Simulation summary

r2SCAN+rVV10 predicts that a free-standing (101) film of 8 cation layers cut from polar orthorhombic (Pca21) HfO2 (polar axis c, at -1.5% biaxial strain, bare, faces named by its polarization as cut) (remark: this method missed its lab check; the film left that phase as it relaxed, and what it became depends on the search) has a relative change in interlayer spacing from the bulk value for cation layers 7 and 8 (layer 1 at the positive face of the polarisation) of -9.2 %.

r2SCAN+rVV10 predicts that a slab model of the tetragonal Hf0.5Zr0.5O2 (110) surface (P42/nmc, free-standing, 8 cation layers) (indexed with a = 3.6 Å, b = 3.6 Å, c = 5.2 Å, Hf and Zr on alternating planes, each surface with 2 × (2 F in place of one O) per 26 Å²) (remark: not checked against measurements; it may have no barrier to the lower form; only metastable) has an expansion (+) or contraction (−) of the 7–8 cation layer spacing relative to bulk (numbering starts at the face with the higher vacuum level) of 5.5 %.

r2SCAN+rVV10 gives a free-standing (001) film of 10 cation layers cut from rutile (P42/mnm) TiO2 (at -2% biaxial strain, bare) (remark: this method missed its lab check) an expansion (+) or contraction (−) of the 7–8 cation layer spacing relative to bulk (numbering starts at the face with the higher vacuum level) of -28.1 %, an expansion (+) or contraction (−) of the 8–9 cation layer spacing relative to bulk (numbering starts at the face with the higher vacuum level) of 39.4 % and an expansion (+) or contraction (−) of the 9–10 cation layer spacing relative to bulk (numbering starts at the face with the higher vacuum level) of -44.9 %.

r2SCAN+rVV10 predicts that a freestanding (011)-oriented ZrO2 thin film 8 cation layers thick, cut from the ferroelectric orthorhombic Pca2_1 phase (polar axis c, with 1 × (O²⁻ added on the positive face and O²⁻ taken off on the negative face) per 38 Å² cell) (remark: not checked against measurements; it may have no barrier to the lower form; only metastable) has a relative change in interlayer spacing from the bulk value for cation layers 7 and 8 (layer 1 at the positive face of the polarisation) of -4.7 %.